Computed values

[DD-PBE0 on HSE06 geometries] β-CSi, C–O defect pair (CSi–OC), 3C polytype, charge +1, spin 1/2, about C3v symmetry, nucleus: C with 3 C at 1.56 Å, part of the defect and with the most spin: isotropic ¹³C hyperfine coupling constant = 62.6 MHz, ¹³C anisotropic hyperfine parameter b (A∥ = a + 2b) = 41.0 MHz, Voronoi spin population of the atom = 0.386 electrons